At the ωB97M-V//ωB97X-D3(BJ) level, gaseous Ni(CNMe) (name: (methyl isocyanide)nickel) (remark: spin-contaminated) shows a Ni(4s) character of the attached electron's orbital at the anion's equilibrium geometry of 47 %, a Ni(3d) character of the attached electron's orbital at the anion's equilibrium geometry of 10 %, a C(2s) character of the attached electron's orbital at the anion's equilibrium geometry of 8 %, a fraction of the relaxed anion's excess-electron orbital outside the occupied free-atom shells of 33 % and a √⟨r²⟩ of the excess-electron orbital at the anion's equilibrium structure of 2.3 Å.